Calculated properties

formula & symmetry & case & functional & remark & lowest ω_opt(Γ) (< 0 if imaginary) [cm⁻¹] \\
\hline
Cu2LaMg & Fm-3m & (111) biaxial strain, ε_∥ = +3.6%, ε_⊥ = 0 & HSE12s & - & 53.51 \\
AgAuBaF6 & C2 & - & HSE03 & doubtful: this method may have relaxed the cell to another structure than the given one & 31.20 \\